First-principles data

| Compound | Symmetry | Functional | Result |
|---|---|---|---|
| monoclinic Sn₄Ga₂In₃ | C2/c | DFT-r2SCAN | calculated energy gap including spin-orbit interaction 0.00 eV |
| tetragonal Mn₂CrV | P4/mmm | DFT-r2SCAN | interband ε2 at 3 eV 16; interband ε2 at 5 eV 9.7 |